Calculated properties

intermetallic Co2PtPd (space group Pmmm, no. 47) by PBEsol -> M_orb for the most magnetic atomic species 0.078 Bohr magnetons
intermetallic CoNi2Li (space group P4/mmm, no. 123), on the lattice of CoNi2Zn by PBEsol -> M_orb for the most magnetic atomic species 0.075 Bohr magnetons
intermetallic CoPt6In (space group P4/mmm, no. 123) by PBEsol (remark: not the ground state) -> M_orb for the most magnetic atomic species 0.021 Bohr magnetons, isotropic Poisson ratio (VRH) 0.361, speed of sound (longitudinal, polycrystalline) 4.304 km/s, vt (polycrystal) 2.009 km/s, Debye temperature (elastic) 272.9 K
intermetallic FeNi (space group R-3m, no. 166) by PBEsol -> M_orb for the most magnetic atomic species 0.069 Bohr magnetons
intermetallic CrAu3 (space group Pm-3m, no. 221), +2% biaxial strain in the (001) plane by LDA -> M_orb for the most magnetic atomic species -0.020 Bohr magnetons, direction-averaged in-plane stress σip (positive for tension) 1.713 GPa
intermetallic TaCo2Al (space group Fm-3m, no. 225), -1% biaxial strain in the (110) plane by PBEsol -> M_orb for the most magnetic atomic species 0.052 Bohr magnetons, energy difference ΔE with respect to the unstrained lattice 3.615 meV/atom, direction-averaged in-plane stress σip (positive for tension) -4.299 GPa
intermetallic LiMnBi (space group P4/nmm, no. 129), on the lattice of LiMnSb by r²SCAN (remark: doubtful) -> M_orb for the most magnetic atomic species 0.040 Bohr magnetons
intermetallic RuCo3 (space group P-6m2, no. 187) by r²SCAN (remark: doubtful) -> M_orb for the most magnetic atomic species 0.098 Bohr magnetons
intermetallic CoPd2Zn (space group P4mm, no. 99), +1.5% biaxial strain in the (001) plane, other dimensions held by PBEsol -> M_orb for the most magnetic atomic species 0.093 Bohr magnetons, energy difference ΔE with respect to the unstrained lattice 6.410 meV/atom, direction-averaged in-plane stress σip (positive for tension) 5.230 GPa
iron monoboride (space group Cmcm, no. 63), +1% uniaxial strain along [010] by LDA -> M_orb for the most magnetic atomic species 0.042 Bohr magnetons
B2 MnPd (space group Pm-3m, no. 221), +2.4% biaxial strain in the (001) plane by PBEsol (remark: not the ground state) -> M_orb for the most magnetic atomic species 0.006 Bohr magnetons, direction-averaged in-plane stress σip (positive for tension) 1.165 GPa
Fe2CoGe (space group P4/mmm) by optPBE-vdW -> M_orb for the most magnetic atomic species 0.054 Bohr magnetons